Calculated properties

RuRhAl2 [P4/mmm, #123]
functional: PBEsol
atomic volume: 13.1 Å3/atom

RbInCuN2 [P-4m2]
functional: PBE
D(E) averaged from about 0.2 eV below to about 0.2 eV above EF: 0.920 states/eV per atom
highest spin magnetic moment among all atomic sites: 0.000 μB
spin polarisation near the Fermi level: -92.84 %